DFT results

crystal  symmetry  system  theory  remark  isotropic ¹³⁹La hyperfine coupling a [MHz]  axial ¹³⁹La hyperfine coupling b (A∥ = a + 2b) [MHz]
hexagonal La₂O₃  P3̄m1, no. 164  pair made of a missing O atom and a Zr substitutional on La, charge -2, spin 3/2, on the O site with 4 La at a mean 2.39 Å, about C3v symmetry, nucleus: La with 7 O at 2.36 to 2.79 Å, 3.7 Å from the atom with the most spin  r²SCAN on HSE06 geometries  hardly checked against measurements for such a metal; the orbital term is left out, and may be large; the isotropic part lacks core polarization  58.1  6.33